{"compound": "monoclinic TaW", "space_group": "#6", "method": "r²SCAN+rVV10", "density of states within about 0.4 eV of the Fermi energy [states/eV per atom]": 0.676}
{"compound": "tetragonal RuSn2", "space_group": "#140", "system": "As replacing Sn, 6.25% As", "method": "PBEsol", "density of states within about 0.4 eV of the Fermi energy [states/eV per atom]": 0.591}
{"compound": "orthorhombic TaTi3Si4", "space_group": "#47", "system": "As replacing Si (site 2 of 2), 25% As", "method": "PW91", "density of states within about 0.4 eV of the Fermi energy [states/eV per atom]": 0.561}
{"compound": "trigonal CGeSi6", "space_group": "#156", "system": "In replacing Ge, 1 in 4", "method": "PBE", "density of states within about 0.4 eV of the Fermi energy [states/eV per atom]": 0.143}
{"compound": "cubic CoCuAl", "space_group": "#216", "method": "LDA", "density of states within about 0.4 eV of the Fermi energy [states/eV per atom]": 1.083, "largest local magnetic moment (spin contribution) [Bohr magnetons]": 0.000}
{"compound": "orthorhombic Ba2MgInGe2", "space_group": "#25", "system": "Cd replacing Mg, 1 in 4", "method": "PBEsol", "density of states within about 0.4 eV of the Fermi energy [states/eV per atom]": 0.475}
{"compound": "tetragonal MnPtFe6", "space_group": "#123", "system": "neutral Pt monovacancy, 32-atom cell", "method": "r2SCAN", "density of states within about 0.4 eV of the Fermi energy [states/eV per atom]": 0.720, "spin polarization around the Fermi energy [%]": -49.61, "net spin magnetic moment per cell [Bohr magnetons]": 80.18, "largest local magnetic moment (spin contribution) [Bohr magnetons]": 3.204}
{"compound": "orthorhombic Co2Ni2PtCuAl6", "space_group": "#25", "method": "PBE", "density of states within about 0.4 eV of the Fermi energy [states/eV per atom]": 0.400, "spin polarization around the Fermi energy [%]": 7.98, "largest local magnetic moment (spin contribution) [Bohr magnetons]": 0.448}
{"compound": "Li4CaMgSi2", "space_group": "R3m", "system": "neutral Li vacancy (next to 4 Li, 3 Mg and 3 Si), 32-atom cell", "method": "r2SCAN", "density of states within about 0.4 eV of the Fermi energy [states/eV per atom]": 0.166}
{"compound": "MgZn2-type HfAl2", "system": "neutral B interstitial, 36-atom cell", "method": "PBE", "density of states within about 0.4 eV of the Fermi energy [states/eV per atom]": 0.369}
{"compound": "FeB-type titanium monosilicide", "space_group": "#62", "system": "neutral Ti monovacancy, 32-atom cell", "method": "PBEsol", "density of states within about 0.4 eV of the Fermi energy [states/eV per atom]": 0.489}
{"compound": "hexagonal Nb2MoN3", "space_group": "#187", "system": "neutral antisite Nb on the Mo sublattice, 24-atom cell", "method": "PBEsol", "density of states within about 0.4 eV of the Fermi energy [states/eV per atom]": 0.241}